InSc2CSn in P4/mmm / r2SCAN-L / enthalpy of formation: -0.4 eV/atom
HgAg3Ti4Zr4 in I4mm / r2SCAN+SOC / mean density of states in a window of roughly ±0.4 eV centred on E_F: 0.800 states/eV per atom
PtMn in P4/mmm, +1% biaxial strain in the (100) plane / HSE03 / magnetic moment: 0.0 μ_B/atom
Pt5Co6Ti in Cmmm, keeping the TiCo6Al5 lattice / r2SCAN (remark: doubtful) / mean nearest-neighbor separation: 2.431 angstrom / mean distance between the platinum site and the 8 closest atoms: 2.473 angstrom